Calculated properties

Within DFT-r2SCAN, Zr$_2$PbBaO$_6$ (P4/mmm) (remark: doubtful) is found to have a direction-averaged hole mass m$_h$ (harmonic mean) of 1.550 m_e.